Simulation summary

RbK2AgCr2O8 (P-3m1)
functional: MACE-MPA-0 (machine-learned potential)
ΔE_mix vs. P-3m1 K3AgCr2O8 and P-3m1 Rb3AgCr2O8: -2.114 meV atom⁻¹